Calculated properties

TaGe₂ [P4/nmm] by DFT (PBEsol) -> mean density of states in a window of roughly ±0.2 eV centred on EF 0.373 states/eV per atom, shear modulus (VRH average) 105.2 GPa, Young's modulus (Voigt–Reuss–Hill average) 258.2 GPa, relative energy vs. the P6222 polymorph 106.4 meV atom⁻¹, Poisson's ratio νH in the Hill approximation 0.228, vL (polycrystal) 5.246 km/s